Computed values

MACE-MPA-0 (machine-learned potential) gives Na<sub>2</sub>Mg<sub>2</sub>SbP (space group Cm, no. 8) an incompressibility of 27 GPa.
PET-OMAD-S (machine-learned potential) gives Al<sub>3</sub>GaP<sub>2</sub>As<sub>2</sub> (space group Pm, no. 6) an incompressibility of 74 GPa.
PET-OMat-S (machine-learned potential) gives YSc<sub>2</sub>InN<sub>4</sub> (space group R-3m, no. 166) an incompressibility of 173 GPa.
PET-OMAD-S (machine-learned potential) gives In4AlP4As (space group R3m) an incompressibility of 64 GPa.
PET-MAD-S 1.6 (machine-learned potential) gives MgAl<sub>7</sub> (space group R-3m, no. 166) an incompressibility of 77 GPa.
DFT-PBEsol predicts that Si<sub>5</sub>C<sub>3</sub> (space group P-43m, no. 215) has an incompressibility of 165 GPa.
PET-MAD-S 1.6 (machine-learned potential) predicts that Sn<sub>3</sub>PbC<sub>2</sub>Ge<sub>2</sub> (space group R3m, no. 160) has an incompressibility of 45 GPa.
DFT (r2SCAN) gives Sn<sub>3</sub>Si (space group Fmm2, no. 42) an incompressibility of 47 GPa.
SevenNet-0 (machine-learned potential) gives Ni<sub>3</sub>Au<sub>2</sub> (space group R-3m, no. 166) an incompressibility of 157 GPa.
MACE-MPA-0 (machine-learned potential) predicts that AISe (AgInSe<sub>2</sub>) (space group P3m1, no. 156) has an incompressibility of 41 GPa. When AgInSe2 (chalcopyrite, I-42d) is measured, the bulk modulus is 42 GPa.
SevenNet-0 (machine-learned potential) predicts that Sn<sub>2</sub>GeSiO<sub>8</sub> (space group Pm, no. 6) has an incompressibility of 212 GPa.
SevenNet-l3i5 (machine-learned potential) predicts that molybdic anhydride (MoO<sub>3</sub>) (space group P6/mmm, no. 191) has an incompressibility of 139 GPa.
PBE+D3(BJ) predicts that SnGeS<sub>2</sub>Se<sub>2</sub> (space group Pm, no. 6) has an incompressibility of 38 GPa.
PET-MAD-S 1.6 (machine-learned potential) gives Bi<sub>4</sub>Se<sub>3</sub>SI<sub>4</sub> (space group Pm, no. 6) an incompressibility of 13 GPa.
PET-MAD-S 1.6+D3(BJ) (machine-learned potential) predicts that Zn<sub>4</sub>ZrSnSiGeN<sub>8</sub> (space group P1, no. 1) has an incompressibility of 168 GPa.
DFT-PBE gives InGa3O6 (space group R3) an incompressibility of 179 GPa.